Simulation summary

solid Cu(C7H11N2)2 (C7H11N2 has SMILES CC([NH-])=CC1=NCCC1), molecular crystal, space group P1̄, Z = 2 in the primitive cell; rev-vdW-DF2 (remark: this method missed its lab check on differences between like compounds; this functional's sublimation energies depend on the pseudopotentials); molecular relaxation energy (gas-phase minimum minus isolated molecule at its crystal geometry): -7.4 kJ/mol